First-principles data

## Sr4N2BrI (space group R-3m, no. 166), neutral Sr self-interstitial (Sr_i), 32 atoms/cell
GGA-PBEsol results
remark: doubtful: the moment doesn't fit the electron count, so bands are partly filled on this k-mesh
net spin magnetic moment per cell: 1.483 Bohr magnetons
maximum site-projected spin moment: 0.126 Bohr magnetons

## α-cristobalite GeO2, Ni replacing Ge (Ni_Ge), 1 of 8 replaced
r2SCAN+rVV10 results
net spin magnetic moment per cell: 4 Bohr magnetons
maximum site-projected spin moment: 2.092 Bohr magnetons

## FeKFCl2 (space group P4/mmm, no. 123), O replacing F (O_F), 1 of 6 replaced
r²SCAN results
remark: doubtful
net spin magnetic moment per cell: 0.000 Bohr magnetons
maximum site-projected spin moment: 3.454 Bohr magnetons

## Si2CN4 (space group Aea2, no. 41), Ni replacing Si (Ni_Si), with 25% nickel
r²SCAN results
net spin magnetic moment per cell: 4 Bohr magnetons
maximum site-projected spin moment: 1.844 Bohr magnetons

## Ac2CoSnO6 (space group C2/m), neutral Ac vacancy, 30-atom cell
GGA-PBEsol results
remark: not the ground state; doubtful: the moment doesn't fit the electron count, so bands are partly filled on this k-mesh
net spin magnetic moment per cell: 11.57 Bohr magnetons
maximum site-projected spin moment: 2.766 Bohr magnetons

## ordered In2S1.5Se1.5 (space group Cm, no. 8), neutral In vacancy (V_In) (site 1 of 4), 30 atoms/cell
DFT-LDA results
net spin magnetic moment per cell: 1 Bohr magnetons
maximum site-projected spin moment: 0.471 Bohr magnetons

## MgZrTiO5 (space group Cmc21), Sc substituting for Ti, 1 in 6
r2SCAN+D3(BJ)-ATM results
net spin magnetic moment per cell: 1 Bohr magnetons
maximum site-projected spin moment: 0.437 Bohr magnetons

## MgZnO2 (space group Pmc21), N substituting for O (next to 3 Mg and 1 Zn), 1 in 16
MS-PBEl results
net spin magnetic moment per cell: 1 Bohr magnetons
maximum site-projected spin moment: 0.495 Bohr magnetons

## Ga6InP3Sb4 (space group Cm, no. 8), neutral P antisite on the Ga site (P_Ga) (site 3 of 6), 42 atoms/cell
HSE results
remark: doubtful: the moment doesn't fit the electron count, so bands are partly filled on this k-mesh
net spin magnetic moment per cell: 1 Bohr magnetons
maximum site-projected spin moment: 0.133 Bohr magnetons

## TlPr3 (space group Pm-3m, no. 221), neutral Tl vacancy (V_Tl), 32 atoms/cell
HISS results
remark: doubtful
net spin magnetic moment per cell: 64.02 Bohr magnetons

## AlSc4YN6 (space group Cm, no. 8), neutral Sc vacancy (V_Sc) (site 4 of 4), 24 atoms/cell
PBEsol+SOC results
remark: doubtful: the moment doesn't fit the electron count, so bands are partly filled on this k-mesh
net spin magnetic moment per cell: 1.612 Bohr magnetons
maximum site-projected spin moment: 0.285 Bohr magnetons
maximum magnitude of the site-projected orbital moment: 0.001 Bohr magnetons

## alpha-V2Zn3O8, Ir replacing Zn (Ir_Zn) (site 2 of 2), 1 of 6 replaced
r²SCAN results
net spin magnetic moment per cell: 1 Bohr magnetons
maximum site-projected spin moment: 0.347 Bohr magnetons

## RbHS (space group R3m, no. 160), neutral Rb vacancy (V_Rb), 36 atoms/cell
optPBE-vdW results
remark: doubtful
net spin magnetic moment per cell: 0.315 Bohr magnetons
maximum site-projected spin moment: 0.030 Bohr magnetons

## rhombohedral Al4C3, Li replacing Al (Li_Al) (site 2 of 2), 1 of 16 replaced
r²SCAN results
remark: doubtful: the moment doesn't fit the electron count, so bands are partly filled on this k-mesh
net spin magnetic moment per cell: 0.686 Bohr magnetons
maximum site-projected spin moment: 0.192 Bohr magnetons

## MgCaF4 (space group C2/c, no. 15), neutral Mg vacancy (V_Mg), 24 atoms/cell
r2SCAN+D3(BJ) results
net spin magnetic moment per cell: 2 Bohr magnetons
maximum site-projected spin moment: 0.562 Bohr magnetons

## Zn2HgMgS4 (space group I-42m, no. 121), Cu replacing Hg (Cu_Hg), 1 of 4 replaced
EV93 results
remark: doubtful
net spin magnetic moment per cell: 0.425 Bohr magnetons
maximum site-projected spin moment: 0.190 Bohr magnetons

## Bi6TeO12 (space group R-3, no. 148), Ge replacing Bi (Ge_Bi), with 16.7% germanium
r²SCAN results
net spin magnetic moment per cell: 1 Bohr magnetons
maximum site-projected spin moment: 0.159 Bohr magnetons

## AlIn2P2As (space group P3m1, no. 156), Cd replacing In (Cd_In) (site 1 of 4), 1 of 16 replaced
r2SCAN+D3(BJ) results
remark: doubtful: the moment doesn't fit the electron count, so bands are partly filled on this k-mesh
net spin magnetic moment per cell: 0.556 Bohr magnetons
maximum site-projected spin moment: 0.070 Bohr magnetons

## CoC4N2H4Cl2, neutral C antisite on the Cl site (C_Cl) in a sheet, 26 atoms/cell
r²SCAN results
net spin magnetic moment per cell: 3 Bohr magnetons
maximum site-projected spin moment: 1.458 Bohr magnetons

## gamma-Y2Si2O7 (space group P21/c), B substituting for Si, 1 in 8
BEEF-vdW results
net spin magnetic moment per cell: 0.999 Bohr magnetons
maximum site-projected spin moment: 0.455 Bohr magnetons

## ordered Hf0.5Zr0.5O2 (space group I4_1md, no. 109), neutral Hf vacancy (V_Hf), 48 atoms/cell
GGA-PBEsol results
net spin magnetic moment per cell: 4 Bohr magnetons
maximum site-projected spin moment: 0.633 Bohr magnetons

## Cu2MoCl6, neutral Cu vacancy in a sheet, 36-atom cell
r²SCAN results
net spin magnetic moment per cell: 7 Bohr magnetons
maximum site-projected spin moment: 1.918 Bohr magnetons

## wolframite-type ScNbO4 (space group P2/c), Hf substituting for Sc, 1 in 4
r²SCAN results
net spin magnetic moment per cell: 1 Bohr magnetons
maximum site-projected spin moment: 0.430 Bohr magnetons

## thortveitite-type Sc2Ge2O7 (space group C2/m), W substituting for Sc, 1 in 8
DFT-LDA results
net spin magnetic moment per cell: 3.001 Bohr magnetons
maximum site-projected spin moment: 2.049 Bohr magnetons